Computed values

Within r²SCAN, RbIn4 in I4/mmm is found to have an interband ε2 (0.5 eV) of 40, an interband ε2 (0.75 eV) of 16, an interband ε2 (1 eV) of 9.3, an interband ε2 (1.25 eV) of 27, an interband ε2 (1.5 eV) of 18 and an interband ε2 (2 eV) of 24.
Within r²SCAN, YRu3Si7 in R-3c is found to have an interband ε2 (3 eV) of 17 and an interband ε2 (5 eV) of 15.
Within r²SCAN, Au2In2Sn in Cmcm is found to have an interband ε2 (3 eV) of 7.8 and an interband ε2 (5 eV) of 4.0.
HfPtIn in P-62c was studied in r²SCAN, where its interband ε2 (0.5 eV) equals 25, its interband ε2 (0.75 eV) equals 13, its interband ε2 (1 eV) equals 22, its interband ε2 (1.25 eV) equals 26, its interband ε2 (1.5 eV) equals 28 and its interband ε2 (2 eV) equals 26.
L21 Pd2ZrIn was studied in r²SCAN, where its interband ε2 (0.5 eV) equals 45, its interband ε2 (0.75 eV) equals 50, its interband ε2 (1 eV) equals 34, its interband ε2 (1.25 eV) equals 18, its interband ε2 (1.5 eV) equals 12 and its interband ε2 (2 eV) equals 9.7.
Within r²SCAN, TbNiGa4 in Cmcm is found to have an interband ε2 (0.5 eV) of 76, an interband ε2 (0.75 eV) of 54, an interband ε2 (1 eV) of 38, an interband ε2 (1.25 eV) of 35, an interband ε2 (1.5 eV) of 32 and an interband ε2 (2 eV) of 27.
La2PdAu4Ga3 in P-4m2 was studied in r²SCAN, where its interband ε2 (3 eV) equals 8.3 and its interband ε2 (5 eV) equals 7.8.
Within r²SCAN, YRuGa2 in Pnma is found to have an interband ε2 (0.5 eV) of 47, an interband ε2 (0.75 eV) of 32, an interband ε2 (1 eV) of 25, an interband ε2 (1.25 eV) of 19, an interband ε2 (1.5 eV) of 21 and an interband ε2 (2 eV) of 21.
PdAg2 in I4/mmm was studied in r²SCAN, where its interband ε2 (3 eV) equals 8.7 and its interband ε2 (5 eV) equals 4.0.
Zr6ZnIn in P4/mmm was studied in r²SCAN, where its interband ε2 (3 eV) equals 14 and its interband ε2 (5 eV) equals 5.7.
Within r²SCAN, CrRh in Pmma is found to have an interband ε2 (0.5 eV) of 110, an interband ε2 (0.75 eV) of 76, an interband ε2 (1 eV) of 60, an interband ε2 (1.25 eV) of 59, an interband ε2 (1.5 eV) of 45 and an interband ε2 (2 eV) of 28.
Within r²SCAN, PdCuP in F-43m is found to have an interband ε2 (0.5 eV) of 38, an interband ε2 (0.75 eV) of 9.6, an interband ε2 (1 eV) of 4.8, an interband ε2 (1.25 eV) of 2.6, an interband ε2 (1.5 eV) of 1.4 and an interband ε2 (2 eV) of 0.91.
Within r2SCAN+rVV10, ZrTaSe4 in P2/m is found to have an interband ε2 (0.5 eV) of 3.4, an interband ε2 (0.75 eV) of 2.7, an interband ε2 (1 eV) of 4.3, an interband ε2 (1.25 eV) of 8.4, an interband ε2 (1.5 eV) of 11 and an interband ε2 (2 eV) of 10.
Y4RuCd in F-43m was studied in r²SCAN, where its interband ε2 (3 eV) equals 13 and its interband ε2 (5 eV) equals 4.7.
Sc2PTe in R3m was studied in r²SCAN, where its interband ε2 (3 eV) equals 10 and its interband ε2 (5 eV) equals 7.9.
Zr2MnSi2 in P4/mbm was studied in r²SCAN, where its interband ε2 (3 eV) equals 14 and its interband ε2 (5 eV) equals 11.
Within r²SCAN, La3Zn2Ge in P-3m1 is found to have an interband ε2 (3 eV) of 12 and an interband ε2 (5 eV) of 6.7.
Within r²SCAN, Ru5Pt in P-62m is found to have an interband ε2 (3 eV) of 34 and an interband ε2 (5 eV) of 7.8.
Within r²SCAN, TaGa2Al in I4/mmm is found to have an interband ε2 (0.5 eV) of 8.9, an interband ε2 (0.75 eV) of 9.0, an interband ε2 (1 eV) of 11, an interband ε2 (1.25 eV) of 13, an interband ε2 (1.5 eV) of 23 and an interband ε2 (2 eV) of 23.
Within r²SCAN, Ca2Ga3Al in Cm is found to have an interband ε2 (3 eV) of 19 and an interband ε2 (5 eV) of 4.5.
Rh2AuIn in P4/mmm was studied in r²SCAN, where its interband ε2 (0.5 eV) equals 48, its interband ε2 (0.75 eV) equals 36, its interband ε2 (1 eV) equals 38, its interband ε2 (1.25 eV) equals 32, its interband ε2 (1.5 eV) equals 28 and its interband ε2 (2 eV) equals 20.
Within r2SCAN+rVV10, Sr3Au4Bi4 in Immm is found to have an interband ε2 (0.5 eV) of 22, an interband ε2 (0.75 eV) of 30, an interband ε2 (1 eV) of 24, an interband ε2 (1.25 eV) of 17, an interband ε2 (1.5 eV) of 16 and an interband ε2 (2 eV) of 18.
Within r²SCAN, ZrNiSb in Pnma is found to have an interband ε2 (0.5 eV) of 47, an interband ε2 (0.75 eV) of 37, an interband ε2 (1 eV) of 23, an interband ε2 (1.25 eV) of 18, an interband ε2 (1.5 eV) of 21 and an interband ε2 (2 eV) of 19.
TaRhGa in P-62m was studied in r²SCAN, where its interband ε2 (0.5 eV) equals 22, its interband ε2 (0.75 eV) equals 30, its interband ε2 (1 eV) equals 22, its interband ε2 (1.25 eV) equals 24, its interband ε2 (1.5 eV) equals 27 and its interband ε2 (2 eV) equals 29.
Rh2FeSn in I4/mmm was studied in r²SCAN, where its interband ε2 (3 eV) equals 15 and its interband ε2 (5 eV) equals 6.6.
Within r²SCAN, LaAg6Si2 in P4/mmm is found to have an interband ε2 (3 eV) of 8.0 and an interband ε2 (5 eV) of 5.8.
Within r²SCAN, Hf3Ga5 in Cmcm is found to have an interband ε2 (3 eV) of 20 and an interband ε2 (5 eV) of 13.
Within r²SCAN, Ti5Ga4 in P6_3/mcm is found to have an interband ε2 (0.5 eV) of 66, an interband ε2 (0.75 eV) of 38, an interband ε2 (1 eV) of 32, an interband ε2 (1.25 eV) of 30, an interband ε2 (1.5 eV) of 24 and an interband ε2 (2 eV) of 17.
Na2ZrOsO6 in Fm-3m was studied in r²SCAN, where its interband ε2 (0.5 eV) equals 1.2, its interband ε2 (0.75 eV) equals 1.4, its interband ε2 (1 eV) equals 29, its interband ε2 (1.25 eV) equals 7.6, its interband ε2 (1.5 eV) equals 0.85 and its interband ε2 (2 eV) equals 0.23.
SrCaRhP in Amm2 was studied in r²SCAN, where its interband ε2 (3 eV) equals 8.9 and its interband ε2 (5 eV) equals 5.0.
Within r²SCAN, PdGe2 in Cmce is found to have an interband ε2 (0.5 eV) of 59, an interband ε2 (0.75 eV) of 39, an interband ε2 (1 eV) of 37, an interband ε2 (1.25 eV) of 33, an interband ε2 (1.5 eV) of 28 and an interband ε2 (2 eV) of 29.
SrScIn2 in P4/mmm was studied in r²SCAN, where its interband ε2 (0.5 eV) equals 44, its interband ε2 (0.75 eV) equals 33, its interband ε2 (1 eV) equals 22, its interband ε2 (1.25 eV) equals 19, its interband ε2 (1.5 eV) equals 20 and its interband ε2 (2 eV) equals 21.